First-principles data

| crystal | symmetry | theory | result |
|---|---|---|---|
| CdAlNO | Pmc21 | DD-RSH-CAM | calculated smallest direct gap 3.445 eV |
| TiNbCN | Pmm2 | PBEsol | lowest optical phonon at the zone centre (negative if imaginary) 134.9 cm⁻¹ |